Calculated properties

compound, case, method, remark, shortest pseudocubic lattice parameter [Å], intermediate pseudocubic lattice parameter [Å], longest pseudocubic lattice constant [Å]
"Ti-substituted ZrO2 (monoclinic, P21/c) with a Ti cation fraction of 6.25%", "clamped to the polar phase's (111) plane at +2% biaxial strain, in its own lowest orientation, one quasi-random Zr30Ti2O64 cell", r²SCAN+rVV10, not checked against measurements, 4.956, 5.123, 5.321
Hf0.5Zr0.5O2 in the tetragonal P42/nmc phase, "clamped to the polar phase's (001) plane at +1% biaxial strain, in its own lowest orientation, one quasi-random Hf16Zr16O64 cell", r²SCAN+rVV10, not checked against measurements, 5.041, 5.090, 5.303
"O-deficient, Ca-doped monoclinic ZrO2 (P21/c), 3.12% of cation sites holding Ca and 1.56% of O sites empty for charge neutrality", "clamped to the polar phase's (111) plane at +1% biaxial strain, in its own lowest orientation, one quasi-random Zr31CaO63 cell", r²SCAN, not checked against measurements, 4.974, 5.134, 5.335
"vacancy-compensated antipolar Pbca-HfO2 (6.25 cation% Al, 6.25 cation% Y, 3.12% of O sites vacant)", "stress-free, one quasi-random Hf28Al2Y2O62 cell", r²SCAN+rVV10, not checked against measurements, 5.012, 5.049, 5.200
"Al/V-codoped ZrO2 in the antipolar Pbca phase, 9.38 cation% Al and 9.38 cation% V", "stress-free, one quasi-random Zr26Al3V3O64 cell", r²SCAN+rVV10, not checked against measurements, 4.980, 5.063, 5.217
Er-doped tetragonal (P42/nmc) HfO2 with Er on 6.25% of cation sites and compensating vacancies on 1.56% of O sites, "clamped to the polar phase's (001) plane at -2% biaxial strain, in its own lowest orientation, one quasi-random Hf30Er2O63 cell", PBEsol, not checked against measurements, 4.931, 5.109, 5.135
"(Sc, Nb)-codoped t-ZrO2 (P42/nmc) with dopants on 3.12% and 3.12% of cation sites, respectively", "stress-free, one quasi-random Zr30ScNbO64 cell", r²SCAN, not checked against measurements, 5.088, 5.089, 5.225
Sc-doped tetragonal (P42/nmc) HfO2 with Sc on 12.5% of cation sites and compensating vacancies on 3.12% of O sites, "stress-free, one quasi-random Hf28Sc4O62 cell", PBEsol, "not checked against measurements; the tetragonal cell is distorted, and is tetragonal only on average", 5.058, 5.058, 5.121
"(Al, Nb)-codoped t-HfO2 (P42/nmc) with dopants on 3.12% and 3.12% of cation sites, respectively", "stress-free, one quasi-random Hf30AlNbO64 cell", r²SCAN, not checked against measurements; the tetragonal cell has distorted in this method, 5.057, 5.085, 5.244
nonpolar orthorhombic Pbcn polymorph of HfO2, "clamped to the polar phase's (001) plane at -1% biaxial strain, in its own lowest orientation", LDA, not checked against measurements, 4.928, 5.131, 5.615
tetragonal (P42/nmc) HfO2 with Ce on 6.25% of the cation sites, "clamped to the polar phase's (001) plane at 0% biaxial strain, in its own lowest orientation, one quasi-random Hf30Ce2O64 cell", r²SCAN, "not checked against measurements; the tetragonal cell is distorted, and is tetragonal only on average", 5.058, 5.116, 5.268
"monoclinic ZrO2 (P21/c) alloyed with Al and Ta at 12.5% and 12.5% of the metal sites, respectively", "stress-free, one quasi-random Zr24Al4Ta4O64 cell", LDA, not checked against measurements, 5.021, 5.069, 5.231
Pb-doped tetragonal (P42/nmc) HfO2 with Pb on 6.25% of cation sites and compensating vacancies on 3.12% of O sites, "stress-free, one quasi-random Hf30Pb2O62 cell", PBEsol, "not checked against measurements; the tetragonal cell is distorted, and is tetragonal only on average", 5.099, 5.108, 5.155
Ga-doped tetragonal (P42/nmc) ZrO2 with Ga on 12.5% of cation sites and compensating vacancies on 3.12% of O sites, "clamped to the polar phase's (111) plane at +2% biaxial strain, in its own lowest orientation, one quasi-random Zr28Ga4O62 cell", r²SCAN, "not checked against measurements; the tetragonal cell is distorted, and is tetragonal only on average", 5.114, 5.122, 5.248
"Te-substituted HfO2 (monoclinic, P21/c) with a Te cation fraction of 12.5%", "stress-free, one quasi-random Hf28Te4O64 cell", LDA, not checked against measurements, 5.097, 5.140, 5.292
"Ce-doped t-ZrO2 (P42/nmc, 6.25% Ce on cation sites)", "clamped to the polar phase's (001) plane at -2% biaxial strain, in its own lowest orientation, one quasi-random Zr30Ce2O64 cell", PBEsol, not checked against measurements, 4.976, 5.129, 5.168
polar Pca2₁ phase of HfO2 with 3.12 cat.% Sr and compensating vacancies on 1.56% of O sites, "clamped to the polar phase's (001) plane at 0% biaxial strain, in its own lowest orientation, one quasi-random Hf31SrO63 cell", r²SCAN+rVV10, not checked against measurements, 5.022, 5.067, 5.243
monoclinic (P21/c) HfO2 with Si on 6.25% of the cation sites, "clamped to the polar phase's (001) plane at -3% biaxial strain, in its own lowest orientation, one quasi-random Hf30Si2O64 cell", LDA, not checked against measurements, 4.800, 5.051, 5.315
non-polar orthorhombic HfO2 (space group Pbcn) co-doped with 6.25 cat.% La and 6.25 cat.% Nb, "stress-free, one quasi-random Hf28La2Nb2O64 cell", PBEsol, not checked against measurements, 4.961, 5.195, 5.678
"O-deficient, Lu-doped monoclinic Hf0.5Zr0.5O2 (P21/c), 6.25% of cation sites holding Lu and 1.56% of O sites empty for charge neutrality", "clamped to the polar phase's (001) plane at +2% biaxial strain, in its own lowest orientation, one quasi-random Hf15Zr15Lu2O63 cell", LDA, not checked against measurements, 5.103, 5.107, 5.305
Sc-doped tetragonal (P42/nmc) HfO2 with Sc on 12.5% of cation sites and compensating vacancies on 3.12% of O sites, "clamped to the polar phase's (001) plane at -2% biaxial strain, in its own lowest orientation, one quasi-random Hf28Sc4O62 cell", r²SCAN+rVV10, "not checked against measurements; the tetragonal cell is distorted, and is tetragonal only on average", 4.929, 5.100, 5.153
antiferroelectric orthorhombic (Pbca) Hf0.5Zr0.5O2 doped with nitrogen at 9.38% of the anion sites and compensated by vacancies at 4.69% of the oxygen sites, "stress-free, one quasi-random Hf16Zr16O55N6 cell", PBEsol, not checked against measurements, 5.038, 5.112, 5.180
"Si-substituted ZrO2 (monoclinic, P21/c) with a Si cation fraction of 6.25%", "clamped to the polar phase's (111) plane at +3% biaxial strain, in its own lowest orientation, one quasi-random Zr30Si2O64 cell", r²SCAN+rVV10, not checked against measurements, 5.002, 5.198, 5.300
polar Pca2₁ phase of ZrO2 with 6.25 cat.% Y and compensating vacancies on 1.56% of O sites, "clamped to the polar phase's (001) plane at -1% biaxial strain, in its own lowest orientation, one quasi-random Zr30Y2O63 cell", LDA, not checked against measurements, 4.981, 5.097, 5.168